First-principles data

formula  symmetry  system  method  remark  surface energy [J/m²]
lead tin sulfide Pb4SnS5  C2/m  (010) slab, 8.3 Å thick film  SevenNet-l3i5 (machine-learned potential)  -  0.19
Ni-Cu-Zn-Al compound NiCuZnAl  F-43m  (110) slab, 4.1 Å thick film  GGA-PBEsol  -  1.55
In2Al3PAs4  Cm  (010) surface, 8.2 Å film  r²SCAN  -  0.74
Sr-Ni-Ga compound Sr3Ni3Ga4  R3m  (11-20) slab, 20.5 Å thick film  r2SCAN+rVV10  doubtful: it includes the strain energy of another functional's geometry  1.22
(100)-oriented Fr2MoOCl5 surface  I4mm  14.5 Å thick film  r2SCAN+D3(BJ)-ATM  doubtful: it includes the strain energy of another functional's geometry  0.15
(010)-oriented Sc5AsSe5 surface  C2/m  8.1 Å thick film  GGA-PBEsol  -  0.54
CoS2  Pa-3  (001) surface, 10.8 Å film  CHGNet 0.3.0 (machine-learned potential)  -  0.47
titanium aluminum nitride TiAl3N4  I4/mmm  (100) slab, 4.1 Å thick film  optB88-vdW  doubtful: it includes the strain energy of another functional's geometry  1.54